Simulation summary

F interstitial in a TiN(001)/monoclinic HfO₂(010)/TiN(001) stack containing 7.5 additional O per nm², at a depth of 2.4 Å into the electrode from interface 1, 9.4×10¹³ cm⁻²; LAK (remark: one site in one model; the defect moves or rebonds away from this site; includes a wider rearrangement of the stack; only its sign was checked against measurements); change in n-type Schottky barrier height, ΔSBH_n (positive with rising EWF) 0.02 eV
Si-for-Ta substitution in the TiN(001)/a-Ta₂O₅/TiN(001) stack (excess O: 5.2 nm⁻²), 2.7 Å from the outermost electrode layer at interface 1, site with 1 N + 6 O nearest neighbours, areal density 8.6×10¹³ cm⁻²; HSE06 (remark: one site in one model; only its sign was checked against measurements); change in n-type Schottky barrier height, ΔSBH_n (positive with rising EWF) -0.16 eV